Calculated properties

Calculations on Cr on Hf's site in HfZrO4 (Pc) (polar orthorhombic phase, Hf and Zr in alternate (001) planes, charge 0, spin 1, about C1 symmetry, nucleus: Cr with 6 O at 1.79 to 2.15 Å, part of the defect and with the most spin) with DFT-HSE06 (remark: not checked against measurements) yield a C_Q(⁵³Cr) of 25.8 MHz and a quadrupolar asymmetry parameter η_Q of 0.75. With r2SCAN molecular dynamics, we obtain for the recoil ejection of GaF from the surface of rearranged form of bare β-Ga2O3(010), then modified (O replaced by 2 F: 0.7 per nm²) (outward-normal kick to the whole GaF group incl. shared ligands, 3 Ga-O and 1 F-Ga bonds to the surface, Ga 0.53 Å below the highest atom, 1.37 nm² cell, 0 K, one trajectory, 16.23 eV recoil) a restoring force on the GaF group at t = 87.95 fs of 0.71 eV/Å, a restoring force on the GaF group at t = 106.66 fs of 0.37 eV/Å and a restoring force on the GaF group at t = 123.94 fs of 0.17 eV/Å. With r2SCAN+rVV10, we obtain for a surface C atom (bonded to C and 2 Si; 0.5 Å above the adsorbate-free surface's top heavy atom) beside adsorbed atomic O on clean 4H-SiC(11-20) surface (adsorbate coverage of 0.93 per nm²) (remark: a bond of the surface opens) a C–C bond length of 1.58 Å, a minimum C–Si bond length of 1.91 Å and a longest C-Si bond distance of 1.95 Å. Calculations on the band of the Co-Mo stretch of Mo bonded to two Cl, four Co and O (mixed with the motion of the slab's own bonds; symmetric Co-O stretch of O bonded to two Co and Mo; one mode per cell) at the reacting site after the step MoO2Cl2 → MoOCl2* + O* on clean (0001) surface of cobalt (lateral cell size 0.8 nm²) with DFT-PBEsol (remark: not checked against measurements; the product may have lower forms; less sure, as it couples to atoms that were held) yield an out-of-plane IR intensity per cell of 0.3 km/mol. Calculations on an Ag dopant on an Al site in corundum (Al2O3) (charge 0, spin 1, about C3 symmetry, nucleus: O with 4 Al at 1.84 to 2.00 Å, 4.2 Å from the atom with the most spin, mean of 3 alike) with r2SCAN on HSE06 geometries (remark: in a test radical the isotropic part was over 25% off the all-electron value) yield an isotropic part of the ¹⁷O hyperfine tensor of -3.23 MHz and a ¹⁷O anisotropic hfi parameter (A∥ − a)/2 of -1.33 MHz. With LAK on r2SCAN geometries, we obtain for an O atom (bonded to 3 Ga; 3.78 Å from the defect) at an O vacancy holding two H (charge +2; as one H on metal and a hydroxyl; the missing O was bonded to 3 In and 1 Ga; nearest metals In at 2.0 Å, In at 2.2 Å, Ga at 2.4 Å, In at 2.8 Å and In at 3.8 Å) in amorphous InGaO_x (In/Ga = 1/1) (remark: such values missed their lab check; a learned potential made the glass) a ¹⁷O quadrupolar coupling constant C_Q of 4.93 MHz. Calculations on an O atom (in C7H9MgO3; bonded to 2 O) of the adsorbed product of the step O-Mg(EtCp)* + O3 → O-Mg(EtCpO3)* (earlier: Mg(EtCp)2 binds at O-H and loses EtCp as EtCpH) on OH-terminated α-cristobalite SiO2(101) bearing 4.9 single Si–OH groups per square nanometer (adsorbate coverage of 0.61 per nm²) with r2SCAN ΔSCF on r2SCAN+rVV10 geometries (remark: not checked against measurements; the product may have lower forms) yield an initial-state part of the O 1s shift (relative to O bonded to 2 O in gaseous O3) of -5.90 eV. Calculations on C on Si's site next to interstitial Fe in diamond cubic Si (Fd-3m) (net spin 3 μB at charge +1 and 2 μB at charge 0, in a metastable form at charge +1) with DFT-HSE06 (remark: the pair isn't bound at some charges; such energies were too low in their lab check) yield a vertical emission energy for radiative capture of an electron by the defect in charge state +1 of 0.30 eV, an E_opt (vertical), electron photoionization to the conduction band from charge 0 of 0.52 eV, a vertical photoluminescence energy for hole capture at charge 0 of 0.62 eV and a vertical excitation energy from the VBM to the defect level, initial charge state +1 of 0.84 eV.